Calculated properties

Within DFT-PBEsol, Mo$_{2}$Rh (space group Fd$\bar{3}$m, #227) is found to have a lowest ω$_{opt}$(Γ) (< 0 if imaginary) of 74.97 cm⁻¹.

PbHgSe$_{2}$ (space group R3m, #160) was studied in rVV10, where its lowest ω$_{opt}$(Γ) (< 0 if imaginary) equals 12.72 cm⁻¹.